Calculated properties

## bare Rh(111), surface Rh atom (bonded to 9 Rh, and to F of the adsorbate; level with the adsorbate-free surface's top heavy atom; one of 8 alike) beside reacted ClF3 (split into Cl (on Rh) and 3 × F (on Rh)), coverage 1.01 per nm²
r2SCAN+rVV10 results
remark: other products may be lower
minimum Rh–Rh bond length: 2.58 Å
upper end of the Rh–Rh bond-length range: 2.73 Å
surface–adsorbate Rh–F bond length: 2.19 Å